Ti3GeN2 (P63/mmc) | DFT-r2SCAN | Bader partial charge averaged over Ti sites: 1.59 e | Bader partial charge averaged over Ge sites: -1.08 e | Bader partial charge averaged over N sites: -1.85 e
Bi4Au3 (No. 12) | r2SCAN+rVV10 | number of 5d electrons per gold atom in filled states: 9.6 | centroid of the occupied Au 5d PDOS (EF = 0): -4.88 eV | number of 6s electrons per bismuth atom in filled states: 1.9 | centroid of the occupied Bi 6s PDOS (EF = 0): -10.98 eV | number of 6p electrons per bismuth atom in filled states: 3.2 | centroid of the occupied Bi 6p PDOS (EF = 0): -2.93 eV
Ag2BaRbTe4 (No. 107) | r2SCAN+rVV10 | Bader partial charge averaged over Rb sites: 0.78 e | Bader partial charge averaged over Ag sites: 0.11 e | Bader partial charge averaged over Ba sites: 1.34 e | Bader partial charge averaged over Te sites: -0.59 e
orthorhombic TiGd2O5 | DFT-r2SCAN | rate of change of the band gap with pressure: -13.6 meV/GPa | calculated dE_g/d ln V: 1.82 eV | calculated direct band gap deformation potential ∂Eg,dir/∂ln V: 1.82 eV | d ln μ/d ln V of the magnetic moment μ: 0.02 | inverse volume compressibility: 134 GPa
Ru2CoHf3 (No. 123) | DFT-r2SCAN | R(450 nm): 47 % | R(550 nm): 48 % | R(633 nm): 48 % | R(650 nm): 49 %
NbY5N6 (No. 12) | DFT-r2SCAN | C44: 143 GPa | C55: 144 GPa | C66: 137 GPa | C15: -6.8 GPa | C25: 7.0 GPa | C35: 0.5 GPa
Ti2TaNb (F-43m) | DFT-r2SCAN | average Bader volume of Ti: 12.7 Å³ | average Bader volume of Ta: 24.2 Å³ | average Bader volume of Nb: 21.2 Å³
CuLi2P (No. 194) | DFT-r2SCAN | ρλ along the worst axis: 123 ×10⁻¹⁶ Ω m²
KBaGaTe3 (Cmcm) | r2SCAN+rVV10 | average Bader volume of K: 23.1 Å³ | average Bader volume of Ba: 29.3 Å³ | average Bader volume of Ga: 19.0 Å³ | average Bader volume of Te: 52.5 Å³
Ga2Nb4CN (No. 164) | DFT-r2SCAN | R(450 nm): 53 % | R(550 nm): 51 % | R(633 nm): 53 % | R(650 nm): 54 %
InPdSr (No. 62) | DFT-r2SCAN | average Bader volume of Sr: 19.7 Å³ | average Bader volume of Pd: 28.7 Å³ | average Bader volume of In: 26.4 Å³
Ga6Ni5Sc3 (No. 59) | DFT-r2SCAN | Bader partial charge averaged over Sc sites: 1.58 e | Bader partial charge averaged over Ni sites: -0.78 e | Bader partial charge averaged over Ga sites: -0.14 e
Fe3W4 (No. 191) | DFT-r2SCAN | d ln μ/d ln V of the magnetic moment μ: 1.99 | inverse volume compressibility: 252 GPa
MoTaTe4 (No. 31) | r2SCAN+rVV10 | ε2^inter(3 eV): 13 | ε2^inter(5 eV): 12
Pt2HfSr (No. 123) | DFT-r2SCAN | formation enthalpy: -1.00 eV/atom
CrSeCl (No. 156) | r2SCAN+rVV10 | convex hull distance ΔE_hull: 0.0 meV atom⁻¹ | cohesive energy per atom: 3.77 eV/atom | D_calc: 4.29 g/cm^3